Computed values

crystal; symmetry; theory; volume [Å³/atom]
Ca2Sr3Ba3Na2B6N12; R-3m; HSE; 15.6
magnesium zirconium tungsten oxide (Mg20Zr9WO40); C2/m; r²SCAN; 12.8